First-principles data

YSiO in R-3m / r²SCAN / theoretical electronic band gap: 0.79 eV
Ni2PdAgIn2 in Amm2 / HSE (remark: doubtful: it includes the strain energy of another functional's geometry) / E_f: -0.11 eV atom⁻¹